{"compound": "3-atom Rh cluster on α-cristobalite SiO2(101) with 4.9 Cl per 100 Å²", "system": "lowest-energy structure found, unreacted with the surface", "method": "rev-vdW-DF2", "remark": "the same calculation in r2SCAN+rVV10 missed its lab check; rests on an intact structure that is metastable against reacting with the surface; the heaped form may be barely stable, or a saddle", "binding energy per atom against isolated adatoms (positive if bound) [eV]": 1.00, "energy to detach one atom as an isolated adatom [eV]": 1.88, "energy per atom relative to the bulk metal [eV]": 3.46, "binding energy per atom against free atoms (positive if bound) [eV]": 2.65}
{"compound": "C", "space_group": "#227", "system": "C self-interstitial adjacent to the C self-interstitial, charge +1, C2h symmetry, local vibrational mode: the 3rd highest of 5 found about its light atoms, shared by the defect's C and C", "method": "HSE06 at r²SCAN's lattice", "remark": "the defect has a further local mode, which wasn't calculated", "harmonic wavenumber [cm-1]": 1807}
{"compound": "the reaction WOF* → WF* + O* on Si-terminated tetragonal WSi2(112)", "method": "optB88-vdW//rev-vdW-DF2", "remark": "this method puts whole depositions too far uphill; the surface itself rearranges", "reaction energy (each species adsorbed separately) [eV]": 0.05}
{"compound": "AlTa2C", "space_group": "#194", "system": "diffusion of interstitial H, H in 1-fold C coordination at the rate-determining saddle point for three-dimensional diffusion", "method": "r2SCAN", "Bader charge of H [e]": -0.19, "Bader volume of H [Å³]": 2.3}
{"compound": "ZnGaInO4", "space_group": "#10", "system": "substitutional Sn impurity at the In site adjacent to a substitutional Li impurity at the Zn site, ordered cation sublattice, most stable configuration taken separately for each charge state", "method": "HSE06", "remark": "the pair may not be bound; not checked against measurements", "transition level above valence band (+2/+1) [eV]": 0.16, "pressure coefficient of the transition level's height above the valence band (+2/+1) [meV/GPa]": -29, "pressure coefficient of the transition level's depth below the conduction band (+2/+1) [meV/GPa]": 52}
{"compound": "gas-phase ion-pair process e⁻ + Ru(NH2)2 → Ru(NH2)⁺ + NH2⁻ + e⁻", "method": "PBE0-D3(BJ)//ωB97X-D3(BJ)", "remark": "not checked against measurements; a ground state's spin is unsure", "thermochemical threshold energy at 0 K [eV]": 9.82}
{"compound": "a-Si3N4 with an areal density of 4.3 per nm² for NH2 and 4.3 per nm² for NH", "system": "butylsilane adsorbed, cell footprint 1.16 nm²", "method": "transition-state theory on ωB97M-V//r²SCAN+rVV10", "remark": "not checked against measurements; one patch of a glass that a learned potential made; the slab has a lower form", "Arrhenius activation energy of molecular desorption (250 °C) [eV]": 0.66, "log10 of the rate constant of molecular desorption in s⁻¹ (150 °C)": 9.5, "log10 of the rate constant of molecular desorption in s⁻¹ (250 °C)": 11.0, "log10 of the rate constant of molecular desorption in s⁻¹ (350 °C)": 12.0, "log10 of the rate constant of molecular desorption in s⁻¹ (450 °C)": 12.7}
{"compound": "(-111)-oriented monoclinic ZrO2 after surface hydroxylation (4.5 × 10¹⁴ OH/cm² in bridging sites)", "system": "surface O atom (bonded to H and Zr, and to Si of the adsorbate; 0.5 Å above the adsorbate-free surface's top heavy atom) beside reacted SiH2Cl2 (split into SiH2 (on O) and 2 × Cl (on Zr)), surface concentration Γ = 0.75 nm⁻²", "method": "PBEsol ΔSCF on r²SCAN+rVV10 geometries", "remark": "its lab check passed, but had no case like this; other products may be lower", "core-level O 1s binding energy (from the vacuum level of the adsorbate-free surface, calibrated to one measured line) [eV]": 537.54, "core-level O 1s binding-energy shift (relative to the substrate's own line) [eV]": 2.71}
{"compound": "reaction MoH2Cp2* → MoHCp2* + H* on Mo(110) precovered with 1.7 (Cp) per nm²", "system": "1.75 nm² of surface per periodic cell", "method": "harmonic transition-state theory on RPBE//rev-vdW-DF2", "remark": "may be too fast, as any rise to the separated fragments isn't counted", "log10 of the forward rate constant in s⁻¹ (200 °C)": 10.8, "log10 of the forward rate constant in s⁻¹ (300 °C)": 11.4, "log10 of the forward rate constant in s⁻¹ (400 °C)": 11.7, "log10 of the reaction probability per collision from the gas (300 °C, if the layer doesn't block it)": 0.0}
{"compound": "Y adatom on freestanding monolayer 1T-SnS2", "method": "HSE06", "remark": "depends on the cell's size; not checked against measurements", "binding energy of the free neutral atom to the sheet (positive if bound) [eV]": 5.57}
{"compound": "bare TiN(100)", "system": "reaction [C2H2N3]* + Ru(tmm)(CO)3 → [C2H2N3]Ru(tmm)(CO)2* + CO (Ru(tmm)(CO)3 = tricarbonyl(trimethylenemethane)ruthenium) at a full inhibitor layer of 1,2,4-triazole (bound by triazole → C2H2N3* + ½ H2; 5.6 per nm²), 1.78 nm² cell", "method": "rev-vdW-DF2//r²SCAN+rVV10", "remark": "not checked against measurements; its electronic state is in doubt", "transition-state energy (relative to the separated reactants) [eV]": 0.69, "activation barrier (from the adsorbed state) [eV]": 1.24}
{"compound": "amorphous SiCN:H dielectric whose H atomic fraction is 39% (represented by Si36N22C28H54)", "system": "reaction Si-H + H2S → Si-SH + H2 of one molecule with one Si-H bond, at one 1.5 Å bond picked for a low transition state, with the attacked Si bonded to 2 H, 1 N and 1 C, and the leaving H to 1 Si, with the molecule beside it, before it reacts", "method": "r²SCAN+rVV10", "remark": "the glass is a bond-switching model", "distance from the attacked Si to the leaving H [Å]": 1.50, "distance from the attacked Si to the molecule's S [Å]": 4.47, "distance from the molecule's S to the transferred H [Å]": 1.34, "distance from the leaving H to the transferred H [Å]": 3.94}
{"compound": "Zn-for-Co substitution at the Σ11 (113)[1-10] symmetric tilt grain boundary in cubic fluorite-type CoSi2", "system": "one Co atom replaced by solute per 0.94 nm² of GB, 0.2 Å from the boundary plane", "method": "r2SCAN", "remark": "not checked against measurements; the solute relaxes over 1 Å off that site", "segregation energy from a substitutional site in bulk CoSi2 (negative if bound) [eV]": -0.31}
{"compound": "asymmetric 35.4° grain boundary (1 -4 1)/(-11 -4 5) (Σ27) in L12 Al3Li", "method": "r2SCAN", "radius of the largest interstitial hole, to the nearest nucleus [Å]": 2.27}
{"compound": "a-Al2O3 slab with 7.2 surface OH per nm²", "system": "reaction Mo(CO)6 → Mo(CO)5* + CO at a full inhibitor layer of isopropanol (bound by iPrOH + OH* → C3H7O* + H2O; 3.6 per nm²), cell footprint 1.11 nm²", "method": "rev-vdW-DF2//r²SCAN+rVV10", "remark": "not checked against measurements; a surface atom is drawn up, over an unknown barrier; from a constrained structure, not a true saddle; one patch of a glass that a learned potential made; the slab has a lower form", "transition-state energy (relative to the separated reactants) [eV]": 4.06, "activation barrier (from the adsorbed state) [eV]": 4.38}
{"compound": "NiSi", "space_group": "#62", "system": "V_Ni–H complex, 1 Ni and 1 Si around the hydrogen atom", "method": "r2SCAN", "shortest H-Ni distance [Å]": 1.55, "shortest H-Si distance [Å]": 1.74, "distance of H from the nearest ideal Ni site (a vacated one) [Å]": 1.17}
{"compound": "monoclinic HfO2", "space_group": "P21/c", "system": "interstitial B, net spin 1 μB at charge -2 and 0 μB at charge -3, in a metastable form at charge -2", "method": "r²SCAN + one-dimensional multiphonon theory with HSE06 coupling", "remark": "one charge is never the lowest (negative U); depends on where the coupling is taken; such values missed their lab check badly, and real capture can be far faster", "direct multiphonon capture cross-section at 300 K (electron capture at charge -2) [cm²]": 5.9e-19}
{"compound": "amorphous indium gallium zinc oxide with an atomic ratio of In:Ga:Zn = 3:1:2", "system": "In atom (bonded to 5 O; to 6 O without the defect; 3.60 Å from the defect) at an O vacancy holding one H (charge -1; as H on metal; the missing O was bonded to 1 In, 1 Ga and 2 Zn; nearest metals Zn at 1.9 Å, Ga at 1.9 Å, Zn at 2.4 Å, In at 3.2 Å and Ga at 3.4 Å)", "method": "r2SCAN", "remark": "such values missed their lab check, which had only other elements; a learned potential made the glass; it may ionize in a larger cell; metals trap two of the electrons, and in HSE06 such forms are almost never as stable as charge +1", "quadrupole coupling C_Q of ¹¹⁵In [MHz]": 305, "field-gradient asymmetry η": 0.86}
{"compound": "ordered Hf0.5Zr0.5O2", "space_group": "#7", "system": "substitutional C impurity at the O site adjacent to a substitutional C impurity at the O site, polar orthorhombic phase, Hf and Zr in alternate (001) planes, charge -2, on the O site with 2 Hf at 2.12 to 2.24 Å and 2 Zr at 2.15 to 2.26 Å and the O site with 2 Zr at 2.03 to 2.16 Å and 1 Hf at 2.13 Å, atom: C with 1 C at 1.52 Å, 2 Hf at 2.15 to 2.24 Å and 2 Zr at 2.16 to 2.29 Å, part of the defect", "method": "r²SCAN ΔSCF", "remark": "such values missed their lab check", "core-level C 1s binding-energy shift (relative to C on O's site at charge -2) [eV]": 1.61, "initial-state part of the C 1s shift (relative to C on O's site at charge -2) [eV]": 1.47, "final-state (screening) part of the C 1s shift (relative to C on O's site at charge -2) [eV]": 0.14}
{"compound": "platinum segregated at the Mo(001)∥TiN(001) coincidence interface", "system": "Γ = 1/0.79 atoms/nm², 8:9 interface supercell, twisted by 45°, TiN lattice strained -0.7% and -0.7%", "method": "r2SCAN", "remark": "not checked against measurements; an idealized interface, with no sites tried inside the TiN", "free-surface segregation energy from a substitutional site in bulk Mo (negative if bound) (solute on the TiN fracture surface) [eV]": 1.31}
{"compound": "4H-SiC", "system": "C self-interstitial adjacent to a substitutional As impurity at the Si site, 4H polytype, charge 0, spin 1/2, on the hexagonal site of Si, about Cs symmetry, nucleus: Si with 5 C at 1.85 to 2.16 Å, 2.16 Å from the atom with the most spin, mean of 2 alike", "method": "HSE06", "net spin on the atom (in its Voronoi cell) [electrons]": 0.035, "net s spin on the atom (in its PAW sphere) [electrons]": 0.004, "net p spin on the atom (in its PAW sphere) [electrons]": 0.001, "net d spin on the atom (in its PAW sphere) [electrons]": 0.015}
{"compound": "wz-AlN:Zn,Si with 8.33% Zn and 8.33% Si as percentages of all cation sites", "system": "(0001) film, εxx = εyy = +2%, single SQS cell (Al40Zn4Si4N48)", "method": "r²SCAN+rVV10", "remark": "this method missed its lab check", "optical permittivity perpendicular to c": 4.39, "optical permittivity along c": 4.56}
{"compound": "OH-covered wurtzite CoO(0001) (5.7 bridging OH/nm²) as a model for the native oxide on Co", "system": "reaction HfCl4 → HfCl3* + Cl* at a full inhibitor layer of aniline (bound by aniline + OH* → C6H6N* + H2O; 3.6 per nm²), less one molecule per cell,, 1.40 nm² supercell, gas pressure 10 Pa", "method": "transition-state theory on r²SCAN+rVV10", "remark": "not checked against measurements; the product can fall back, so it assumes a further step that takes 1 s; with estimated vibrations", "log10 of the net rate per site in s⁻¹, ignoring competing reactions (150 °C)": -1.9, "log10 of the net rate per site in s⁻¹, ignoring competing reactions (250 °C)": -1.3, "log10 of the net rate per site in s⁻¹, ignoring competing reactions (350 °C)": -0.9}
{"compound": "In3AlAs4", "space_group": "P-43m", "system": "Fe on Al's site, an ordered alloy", "method": "HSE06", "distance from the Fe atom to its nearest neighbour, As (charge 0) [Å]": 2.45, "displacement of the Fe atom from the lattice site (charge 0) [Å]": 0.00, "distance from the Fe atom to its nearest neighbour, As (charge -1) [Å]": 2.48, "displacement of the Fe atom from the lattice site (charge -1) [Å]": 0.00}
{"compound": "H interstitial near the o-HfO2(100)/a-SiO2 interface", "system": "0.8 Å from interface 2 in a-SiO2, bonded to 1 O for q = +1 and to 2 Hf for q = -1", "method": "HSE06", "remark": "one site in one model; the H stays a proton, with its electrons on the stack's own atoms; its depth differs with its charge; this method missed its lab check", "effective correlation energy U (charge 0) [eV]": -3.12}
{"compound": "gas-phase dissociative electron attachment e⁻ + BMe2(NCO) → BMe2⁻ + NCO", "method": "ωB97M-V//ωB97X-D3(BJ)", "remark": "not checked against measurements", "thermochemical threshold energy at 0 K [eV]": 5.84}
{"compound": "the aqueous equilibrium [Fe(CN)4(H2O)2]⁻ + CN⁻ ⇌ [Fe(CN)5(H2O)]²⁻ + H2O", "system": "ligand, in any protonation state: cyanide", "method": "PBE0-D3(BJ)/SMD//B3LYP-D4 with no outer waters", "remark": "the same calculation in ωB97M-V/SMD missed its lab check; the method's mean absolute error on like measurements is 8.8 log units", "log10 of the binding constant at 25 °C": 16.1}
{"compound": "reaction 3 IrCp(CO)2(g) + 5/2 SiH2Cl2(g) → Ir3Si(s) + 3 CpH(g) + 3/2 SiCl2(g) + 6 CO(g) + 2 HCl(g)", "method": "optB88-vdW//rev-vdW-DF2", "remark": "this method missed its lab check, putting depositions too far uphill", "electronic reaction energy [eV]": 5.63, "reaction free energy with each gas at 1 bar (200 °C) [eV]": 0.55, "reaction free energy with each gas at 1 bar (300 °C) [eV]": -0.44, "reaction free energy with each gas at 1 bar (400 °C) [eV]": -1.41}
{"compound": "ZrO2 (polar orthorhombic, No. 29) doped with Sc and V on 9.38% and 9.38% of the cation sites respectively", "system": "zero external stress, random alloy modelled by one Zr26Sc3V3O64 SQS", "method": "HSE06", "remark": "not checked against measurements", "mean optical permittivity": 4.77}
{"compound": "delta-ZnCl2 (100)", "system": "reaction Zn* + en(g) → Zn(en)* (en = ethylenediamine) at a top Zn atom (originally bonded to 4 Cl), simulation cell with a 1.82 nm² cross-section parallel to the surface", "method": "HSE06-D3(BJ)//r²SCAN+rVV10", "remark": "not checked against measurements", "reaction energy of the ligand's uptake [eV]": -1.31}
{"compound": "hydroxylated wz-ZnO(0001) with 5.6 bridging OH per nm²", "system": "reaction O-H* + InMe3 → O-InMe2* + CH4 (first ligand exchange), cell cross-section 1.08 nm² parallel to the surface", "method": "r²SCAN+rVV10", "remark": "not checked against measurements; the polar slab has an unscreened field", "adsorption energy before reaction (negative if bound) [eV]": -1.37, "reaction energy (from the separated reactants to the separated products) [eV]": -1.98, "reaction energy (from the separated reactants to the separated products, at the best site found) [eV]": -2.04, "reaction energy (from the separated reactants to the adsorbed products, before desorption) [eV]": -2.25, "desorption energy of the gaseous product [eV]": 0.27}
{"compound": "In vacancy with added H near the amorphous Al2O3/amorphous In3GaZn2O8 interface", "system": "d_int = 2.3 Å (in a-In3GaZn2O8, from interface #1)", "method": "HSE06", "remark": "one site in one model; this method missed its lab check", "isotropic O-17 hyperfine coupling of the atom with the most spin (charge state -1) [MHz]": -86.7}